Computed values

crystal  space group  method  ⟨dNN⟩ (Mo site, 14-fold coordination) [angstrom]
TaMo2W3Al2  C2, no. 5  r²SCAN  2.906